Computed values

Calculations on Be5Pd3 (#123) with r²SCAN yield a ρ of 7.22 g/cc, an energy above the lowest-energy combination of other phases of 58 meV per atom, a cohesive energy of 4.33 eV/atom and a DOS at the Fermi level of 0.30 per eV per atom.
Calculations on PdSr (#221) with r²SCAN yield a ρ of 6.34 g/cc, an energy above the lowest-energy combination of other phases of 73 meV per atom, a cohesive energy of 3.48 eV/atom and a DOS at the Fermi level of 0.30 per eV per atom.
Calculations on Co2YH6 (#225) with GGA-PBEsol yield a ρ of 4.91 g/cc and a DOS at the Fermi level of 0.30 per eV per atom.
With r²SCAN, we obtain for NbCsS2 (#194) a ρ of 5.31 g/cc, an energy above the lowest-energy combination of other phases of 144 meV per atom and a cohesive energy of 4.53 eV/atom.
Calculations on Rb2WSe4 (rubidium tetraselenotungstate) (#62) with r2SCAN+rVV10 yield a ρ of 4.83 g/cc, an energy above the lowest-energy combination of other phases of -80 meV per atom and a cohesive energy of 3.96 eV/atom.
With r²SCAN, we obtain for UBeO4 (#63) a ρ of 7.02 g/cc, an energy above the lowest-energy combination of other phases of 78 meV per atom and a cohesive energy of 6.51 eV/atom.
Calculations on GaZn2CuS4 (#31) with r²SCAN yield a ρ of 4.26 g/cc, an energy above the lowest-energy combination of other phases of 7 meV per atom and a cohesive energy of 3.53 eV/atom.
Calculations on LiPbSb2 (P-3m1) with r²SCAN yield a ρ of 7.17 g/cc, an energy above the lowest-energy combination of other phases of 154 meV per atom, a cohesive energy of 2.50 eV/atom and a DOS at the Fermi level of 0.44 per eV per atom.
With r²SCAN, we obtain for ScBeON (#156) a ρ of 3.63 g/cc, an energy above the lowest-energy combination of other phases of 204 meV per atom and a cohesive energy of 6.24 eV/atom.
With r²SCAN, we obtain for GaZn2Te3I (#8) a ρ of 5.34 g/cc, an energy above the lowest-energy combination of other phases of 11 meV per atom and a cohesive energy of 2.52 eV/atom.
Calculations on AlNbSc2C (#123) with r2SCAN+rVV10 yield a ρ of 4.33 g/cc, an energy above the lowest-energy combination of other phases of 107 meV per atom, a cohesive energy of 5.87 eV/atom and a DOS at the Fermi level of 0.50 per eV per atom.
Calculations on Hg3AuBaCs (#156) with GGA-PBEsol yield a ρ of 8.92 g/cc and a DOS at the Fermi level of 0.67 per eV per atom.
Calculations on calcite-type scandium borate with r²SCAN yield a ρ of 3.44 g/cc, an energy above the lowest-energy combination of other phases of -18 meV per atom and a cohesive energy of 7.02 eV/atom. When it is measured, the density is 3.45 g/cm³ (calcite type).
Calculations on perovskite NaSbO3 (Pnma) with r²SCAN yield a ρ of 5.67 g/cc, an energy above the lowest-energy combination of other phases of 49 meV per atom and a cohesive energy of 4.17 eV/atom. In experiments on NaSbO3 (R-3), the density is 4.8 g/cm³ (powder, commercial grade, about 95% pure).
Calculations on SnZnRhSc (#216) with r²SCAN yield a ρ of 8.11 g/cc, an energy above the lowest-energy combination of other phases of 141 meV per atom, a cohesive energy of 4.11 eV/atom and a DOS at the Fermi level of 0.40 per eV per atom.
With r2SCAN+D4, we obtain for CuSiSe2I (#31) a ρ of 4.89 g/cc.
With r²SCAN, we obtain for Rb3AgO2 (Ibam) a ρ of 4.59 g/cc, an energy above the lowest-energy combination of other phases of 53 meV per atom and a cohesive energy of 2.76 eV/atom.
With r²SCAN, we obtain for SnPdLi2 (#225) a ρ of 6.54 g/cc, an energy above the lowest-energy combination of other phases of 144 meV per atom, a cohesive energy of 3.07 eV/atom and a DOS at the Fermi level of 0.30 per eV per atom.
With LDA, we obtain for PtPdMg2Ba (#107) a ρ of 7.49 g/cc and a DOS at the Fermi level of 0.37 per eV per atom.
With r2SCAN+rVV10, we obtain for CuNbO3 (C2/m) a ρ of 5.12 g/cc, an energy above the lowest-energy combination of other phases of 54 meV per atom and a cohesive energy of 6.05 eV/atom.
Calculations on CuBaP (#198) with r2SCAN+rVV10 yield a ρ of 5.67 g/cc, an energy above the lowest-energy combination of other phases of 19 meV per atom and a cohesive energy of 4.18 eV/atom.
Calculations on tetragonal lead tellurite with r²SCAN yield a ρ of 7.18 g/cc, an energy above the lowest-energy combination of other phases of 14 meV per atom and a cohesive energy of 3.93 eV/atom. Experiment gives PbTeO3 (matthiasweilite, triclinic, P-1) a density of 7.314 g/cm³ (X-ray density).
Calculations on Cu2SrO4 (#65) with r²SCAN yield a ρ of 4.76 g/cc, an energy above the lowest-energy combination of other phases of 14 meV per atom and a cohesive energy of 4.45 eV/atom.
With r²SCAN, we obtain for PbAu2Ba2 (#127) a ρ of 9.08 g/cc, an energy above the lowest-energy combination of other phases of 55 meV per atom, a cohesive energy of 3.50 eV/atom and a DOS at the Fermi level of 0.50 per eV per atom.